First-principles data

[rev-vdW-DF2] otherwise H-covered Si(001)-2×1, band of the wag of SiH2 bonded to C and Cl (one mode per cell) at the reacting site after the step SiH2Cl2(g) → SiH2Cl* + Cl* (at the two atoms of one dimer (bare Si and bare C)), 2.4 nm² cell (remark: not checked against measurements; the product may have lower forms): surface-normal component of the infrared intensity per cell = 73 km/mol
[rev-vdW-DF2] amorphous SiO2 slab bearing 4.1 OH per square nanometer of surface, band of the O-H stretch of OH bonded to Si (2 modes per cell) at the reacting site before the step O-H* + SiH2I2 → O-SiH2I* + HI, 1.5 nm² supercell (remark: not checked against measurements; one small patch, and a learned potential made the glass): surface-normal component of the infrared intensity per cell = 61 km/mol